Calculated properties

a-SiO2 (4.1 OH/nm²), reaction Ru(acac)2(CO)2 → Ru(acac)2(CO)* + CO (Ru(acac)2(CO)2 = bis(acetylacetonato)dicarbonylruthenium) at a full inhibitor layer of acetic acid (bound by AcOH + OH* → C2H3O2* + H2O; 3.4 per nm²), in-plane cell area 1.45 nm² | rev-vdW-DF2//r²SCAN+rVV10 (remark: not checked against measurements; an unconfirmed saddle; crowded by its periodic images; one patch of a glass that a learned potential made; the slab has a lower form) | activation energy from the adsorbed state 2.30 eV
Si(111) with every top Si atom bearing a single H, etch step (*Si)3SiH + HBr(g) → (*Si)3SiBr + H2(g) (HBr replacing H), 1.15 nm² slab cell | ωB97M-V//r²SCAN+rVV10 with a CCSD(T) cluster correction (remark: r2SCAN+rVV10 missed its lab check on barriers) | activation barrier relative to the adsorbed state 1.48 eV | apparent activation barrier relative to the separated reactants 1.35 eV | reverse barrier from the adsorbed products 2.32 eV | overall barrier including desorption (largest rise from any state to a later one) 1.48 eV